Calculated properties

| Compound | Symmetry | Case | Method | Surface energy [J/m²] |
|---|---|---|---|---|
| Al4GaSb5 (010) | Imm2 | AlSb-terminated, with AlSb and GaSb beneath | r2SCAN+rVV10 | 0.8 |